{"formula": "In impurity at the coincidence interface of (111)-oriented Cu and (0001)-oriented Ti", "case": "areal solute density 1/0.66 nm⁻², commensurate 4:3 surface cells, θ = 30°, ε(Ti) = -0.6%, -0.6%", "xc": "r²SCAN", "remark": "not checked against measurements; an idealized interface, with no sites tried inside the Ti; the conductor would break within itself first", "free-surface segregation energy from a substitutional site in bulk Cu (negative if bound) (solute on the Ti fracture surface) [eV]": -0.98}